{"formula": "LaSe4SrY2", "sg": "P2/m", "xc": "r²SCAN+rVV10", "unscreened Drude ħω_p [eV]": 4.43, "unscreened plasma energy (minimum over polarisation directions) [eV]": 4.27, "lowest plasmon energy [eV]": 2.36, "width Δ(ħω) of the transparency band above the plasmon [eV]": 0.00, "plasmonic FOM (−Re ε/Im ε) at 633 nm": 0.75, "solar absorptivity of the opaque material [%]": 44}
{"formula": "BCTa2", "sg": "Cmcm", "xc": "r2SCAN", "unscreened Drude ħω_p [eV]": 5.16, "unscreened plasma energy (minimum over polarisation directions) [eV]": 4.99, "lowest plasmon energy [eV]": 23.34, "solar absorptivity of the opaque material [%]": 45, "T_vis of a 10 nm film [%]": 27, "spectral extent of optical hyperbolicity [eV]": 0.00}
{"formula": "BaAg2Al", "sg": "P63/mmc", "xc": "r2SCAN", "unscreened Drude ħω_p [eV]": 5.01, "unscreened plasma energy (minimum over polarisation directions) [eV]": 1.99, "lowest plasmon energy [eV]": 2.96, "width Δ(ħω) of the transparency band above the plasmon [eV]": 0.00, "plasmonic FOM (−Re ε/Im ε) at 633 nm": 0.94, "solar absorptivity of the opaque material [%]": 36}
{"formula": "Mg2NiSi2", "sg": "C2/m", "xc": "r2SCAN", "unscreened Drude ħω_p [eV]": 4.79, "unscreened plasma energy (minimum over polarisation directions) [eV]": 3.89, "lowest plasmon energy [eV]": 16.42, "solar absorptivity of the opaque material [%]": 45, "T_vis of a 10 nm film [%]": 26, "spectral extent of optical hyperbolicity [eV]": 0.00}